Calculated properties

r2SCAN+D3(BJ) gives zirconium platinum selenide (ZrPt₂Se₆) (C2/m, no. 12) an energy of formation of -0.8 eV per atom. Hartree-Fock predicts that lead tin magnesium selenide (Pb₂SnMg₂Se₅) (I4mm, no. 107) has a calculated band gap of 5.5 eV.